First-principles data

With optB88-vdW//rev-vdW-DF2, we obtain for H atom transfer from adsorbed SiH2N(CH3)2 to the Si-terminated TaSi2(10-12) surface, leaving SiHN(CH3)2* (remark: the same calculation in rev-vdW-DF2 missed its lab check) a forward barrier Ea,fwd, referenced to the adsorbed reactant of 0.55 eV.
With optB88-vdW//rev-vdW-DF2, we obtain for *COOH → *COH + *O over Ni(111) (remark: the same calculation in rev-vdW-DF2 missed its lab check) a forward barrier Ea,fwd, referenced to the adsorbed reactant of 1.18 eV.
With RPBE//rev-vdW-DF2, we obtain for the reaction Ru(EtCp)(dmpd)* → Ru(EtCp)* + dmpd* on Ru(0001) precovered with 0.6 (EtCp) per nm² (1.59 nm² cell, dmpd: 2,4-dimethylpentadienyl) (remark: only an estimate, as no saddle converged; the reactant is unbound in this method, so this means little) a forward barrier Ea,fwd, referenced to the adsorbed reactant of 1.25 eV.
Calculations on the reaction CH3N(CH3)CH2CHCH2* → N(CH3)2* + CH2CHCH2* on Al-terminated θ-CuAl2(001) with rev-vdW-DF2 (remark: this method missed its lab check) yield a forward barrier Ea,fwd, referenced to the adsorbed reactant of 0.91 eV and an apparent activation barrier, referenced to the gas-phase reactant of -1.02 eV.